Computed values

* Zn2La4O (I4/mmm, #139), (001) face, d_slab = 21.8 Å: HSE work function φ 2.07 eV
* BaGeAs (P-6m2), (11-20) surface, 4.6 Å film: GGA-PBEsol work function φ 3.18 eV
* NiCuMg2Ge2, thin (010)-oriented layer, ~12 Å slab cut parallel to the {001} planes of the tetragonal parent structure: GGA-PBEsol work function φ 3.75 eV
* AlScGe (Cmcm, #63), (100) face, d_slab = 9.8 Å: r²SCAN work function φ 3.91 eV
* In3AgLa2 (P3m1, #156), (11-20) face, d_slab = 7.3 Å: DFT-LDA work function φ 3.88 eV
* Fr2BiF6, (10-11) film, about 8 Å thick (on the ordered crystal's own axes), with Br for the outermost F: r2SCAN-L (remark: doubtful) work function φ 6.39 eV
* Zr3Au2In (P4/mmm), (101) surface, 12.0 Å film: v2-sregTM work function φ 3.98 eV
* Zr4NO (I41md, #109), (110) face, d_slab = 8.0 Å: WC work function φ 2.81 eV